formula; space group; theory; result
Ag₄Al intermetallic; Immm, orthorhombic; EAM (force field); "Hill-averaged shear modulus GH 29.96 GPa; Hill-averaged Young's modulus 81.51 GPa; Poisson's ratio νH in the Hill approximation 0.360; polycrystalline longitudinal sound velocity 3.903 km/s; vt (polycrystal) 1.824 km/s; Debye temperature from elastic constants 238.2 K"
Co₆SiGe₂; P6̄2m, hexagonal; MACE-MPA-0 (machine-learned potential); "Hill-averaged shear modulus GH 74.06 GPa; Hill-averaged Young's modulus 198.3 GPa; C11 326.9 GPa; C12 193.6 GPa; C13 150.7 GPa; C33 241.4 GPa"
Hg₅S₂Se₃; Imm2, orthorhombic; PET-MAD-S 1.6 (machine-learned potential); "Hill-averaged shear modulus GH 12.99 GPa; Hill-averaged Young's modulus 35.80 GPa; Poisson's ratio νH in the Hill approximation 0.378; polycrystalline longitudinal sound velocity 2.945 km/s; vt (polycrystal) 1.302 km/s; Debye temperature from elastic constants 143.7 K"
AgInSSe; Cc, monoclinic; PET-OMAD-S (machine-learned potential); "Hill-averaged shear modulus GH 13.92 GPa; Hill-averaged Young's modulus 38.39 GPa; Poisson's ratio νH in the Hill approximation 0.379; polycrystalline longitudinal sound velocity 3.624 km/s; vt (polycrystal) 1.600 km/s; Debye temperature from elastic constants 182.7 K"
Ag₂NiGeS₄; I4̄, tetragonal; PET-OMat-S (machine-learned potential); "Hill-averaged shear modulus GH 14.32 GPa; Hill-averaged Young's modulus 39.81 GPa; C11 73.07 GPa; C12 56.86 GPa; C13 53.41 GPa; C33 68.26 GPa"
Ga₄P₂BiSb; P4̄m2, tetragonal; PBEsol; "Hill-averaged shear modulus GH 32.35 GPa; Hill-averaged Young's modulus 82.38 GPa; C11 106.8 GPa; C12 31.79 GPa; C13 43.07 GPa; C33 95.48 GPa"
Nb4Pd; C2/m; MACE-MPA-0 (machine-learned potential); "Hill-averaged shear modulus GH 51.57 GPa; Hill-averaged Young's modulus 142.0 GPa; Poisson's ratio νH in the Hill approximation 0.377; polycrystalline longitudinal sound velocity 5.369 km/s; vt (polycrystal) 2.390 km/s; Debye temperature from elastic constants 308.7 K"
Cd₄S₂SeTe; Cm, monoclinic; MACE-MPA-0 (machine-learned potential); "Hill-averaged shear modulus GH 13.95 GPa; Hill-averaged Young's modulus 37.67 GPa; Poisson's ratio νH in the Hill approximation 0.351; polycrystalline longitudinal sound velocity 3.468 km/s; vt (polycrystal) 1.663 km/s; Debye temperature from elastic constants 179.9 K"
cadmium mercury zinc telluride (CdHg₃Zn₂Te₆); P3m1, trigonal; PET-MAD-S 1.6 (machine-learned potential); "Hill-averaged shear modulus GH 15.08 GPa; Hill-averaged Young's modulus 40.32 GPa; C11 60.22 GPa; C12 32.78 GPa; C13 27.22 GPa; C33 76.82 GPa"
barium strontium iron phosphide (BaSrFe₄P₄); Cmmm, orthorhombic; PET-OMAD-S (machine-learned potential); "Hill-averaged shear modulus GH 57.98 GPa; Hill-averaged Young's modulus 143.4 GPa; maximum zone-centre vibrational frequency of the computational cell 421.6 cm⁻¹; alloy formation enthalpy from the I4/mmm parent compounds BaFe₂P₂ and SrFe₂P₂ 9.810 meV atom⁻¹; Poisson's ratio νH in the Hill approximation 0.237; polycrystalline longitudinal sound velocity 5.419 km/s"
W2Al; I4/mmm; MACE-MPA-0 (machine-learned potential); "Hill-averaged shear modulus GH 88.96 GPa; Hill-averaged Young's modulus 238.1 GPa; C11 368.2 GPa; C12 215.5 GPa; C13 176.3 GPa; C33 344.8 GPa"
ZrSiC₂; P3m1, trigonal; PBEsol; "Hill-averaged shear modulus GH 52.73 GPa; Hill-averaged Young's modulus 143.0 GPa; C11 272.4 GPa; C12 93.57 GPa; C13 132.6 GPa"